Simulation summary

formula & space group & functional & magnetic moment [μB/atom] \\
\hline
cobalt oxide CoO & I-4m2 & DFT-LDA & 0.00 \\
NaCoGe3O8 & Pc & r²SCAN & 0.31 \\
TiCu & C2/m & DFT-LDA & 0.00 \\
manganese selenide Mn5Se8 & C2/m & HSEsol & 0.16 \\